Computed values

r2SCAN molecular dynamics run on Si(100)-(2×1), with one H on each dimer atom, then modified (H replaced by F: 6.8 per nm²), recoil ejection of SiF from the surface, kick along the outward normal to the group SiF as a whole, which has 3 Si-Si bonds to the surface and whose Si lies 1.51 Å below the highest atom, 1.18 nm² cell at 0 K, one trajectory after a recoil of 8.461 eV finished: maximum attractive force on the departing SiF = 4.66 eV/Å, outward normal displacement Δz of SiF at the force maximum = 1.19 Å, emission angle θ with respect to the surface normal as the SiF comes clear = 28 deg, in-plane translational energy of SiF on leaving the surface = 0.20 eV, internal kinetic energy E_kin,int of SiF on clearing the surface = 0.09 eV, slab kinetic energy at the moment of SiF escape = 0.83 eV
r2SCAN+rVV10 run on pristine Mo(110), MoCl5 adsorbed on a full inhibitor layer of ethanol (bound by EtOH → C2H5O* + ½ H2; 5.9 per nm²), less one molecule per cell,, 1.54 nm² supercell (remark: the inhibitors move aside, over an unknown barrier; the reference layer relaxed to a lower form) finished: closest Cl···Mo contact, Cl of the molecule to Mo of the surface = 2.51 Å, minimum adsorbate–surface Mo–Mo distance = 2.61 Å, height of the precursor Mo atom above the topmost heavy atom of the undisturbed layer = -1.9 Å, Q_Bader(adsorbate) = -2.31 e
ωB97M-V//ωB97X-D3(BJ) run on dissociation of ZnFBr⁻ into ZnF and Br⁻ in the gas phase (remark: not checked against measurements) finished: fragmentation energy at 0 K = 1.63 eV
PBEsol on HSE06 geometries run on sinoite (Si2N2O), silicon vacancy adjacent to an oxygen antisite on the nitrogen site, charge 0, spin 1/2, about C1 symmetry, nucleus: N with 1 N at 1.39 Å and 2 Si at 1.79 to 1.89 Å, 1.39 Å from the atom with the most spin finished: a_iso(¹⁴N) = 8.68 MHz, axial part b of the ¹⁴N hyperfine interaction (A∥ = a_iso + 2b) = 16.6 MHz, ¹⁴N quadrupole coupling constant e²qQ/h = 4.17 MHz, net spin within the atom's Voronoi cell = 0.327 electrons